DFT results

At the HSE06 level, RuPd2Si4 [R-3m] shows a formation energy of -0.4 eV atom⁻¹.

At the r2SCAN+rVV10+SOC level, PbAt2 [R-3m] (remark: doubtful: it includes the strain energy of another functional's geometry) shows a formation energy of -0.4 eV atom⁻¹.

At the MS-B86bl level, Li7Al [P-1] (remark: doubtful: it includes the strain energy of another functional's geometry) shows a formation energy of 0.0 eV atom⁻¹.

According to vdW-DF-C09, Li2HgSiS3Se [Cm] (Cm ordered phase, 50% dissimilar pairs) (remark: doubtful: it includes the strain energy of another functional's geometry) has a formation energy of -0.9 eV atom⁻¹.

At the WC level, Pb6SiS8 [F-43m] (remark: doubtful: it includes the strain energy of another functional's geometry) shows a formation energy of -0.4 eV atom⁻¹.

At the HSE06 level, BeHg2SSe2 [Imm2] shows a formation energy of -0.4 eV atom⁻¹.

At the LDA level, Ca2ZnO3 [P-3m1] shows a formation energy of -2.9 eV atom⁻¹.

According to r2SCAN, BaAsBS4 [C2/m] has a formation energy of -1.0 eV atom⁻¹.

At the PBEsol level, HfAuZn4 [P6/mmm] shows a formation energy of -0.2 eV atom⁻¹.

According to MACE-MPA-0 (machine-learned potential), AlMo3 [Immm] has a formation energy of -0.1 eV atom⁻¹.

According to r2SCAN+rVV10, Zr2Pt3SSe9 [Cm] (remark: doubtful: it includes the strain energy of another functional's geometry) has a formation energy of -0.9 eV atom⁻¹.

According to r2SCAN, Ga2BPAs2 [Imm2] has a formation energy of -0.2 eV atom⁻¹.

According to PBEsol, Ni2SbAsO8 [Imm2] has a formation energy of -1.1 eV atom⁻¹.

According to PBEsol, BeTe [P42/mnm] has a formation energy of -0.3 eV atom⁻¹.

At the LDA level, TiCuPt3Al [Amm2] (remark: doubtful: it includes the strain energy of another functional's geometry) shows a formation energy of -0.7 eV atom⁻¹.

According to vdW-DF3-opt2, SrS3 [P-421m] has a formation energy of -1.3 eV atom⁻¹.

At the MS-PBEl level, ordered PbS0.5Se0.25Te0.25 [R3m] (R3m ordered phase, 10% dissimilar pairs) (remark: doubtful: it includes the strain energy of another functional's geometry) shows a formation energy of -0.4 eV atom⁻¹.

According to r2SCAN, Sc9In2GaN3 [P-3m1] has a formation energy of -1.3 eV atom⁻¹.

According to PBEsol, Ge7Si5 [Pm] has a formation energy of 0.0 eV atom⁻¹.

According to AM05, Cs2KVI6 [Fm-3m] (remark: doubtful: it includes the strain energy of another functional's geometry) has a formation energy of -1.3 eV atom⁻¹.

According to HSE06, Hg2Zn4SeTe5 [P3m1] has a formation energy of -0.5 eV atom⁻¹.

According to PBEsol, LiClF6 [R-3] has a formation energy of -1.2 eV atom⁻¹.

At the mBEEF level, V4FeTe4 [I4/m] (remark: doubtful: it includes the strain energy of another functional's geometry) shows a formation energy of -0.3 eV atom⁻¹.

According to r2SCAN+SOC, Cu2InSn [Pmmn] (initialized in the P21/m phase) (remark: doubtful: it includes the strain energy of another functional's geometry) has a formation energy of 0.0 eV atom⁻¹.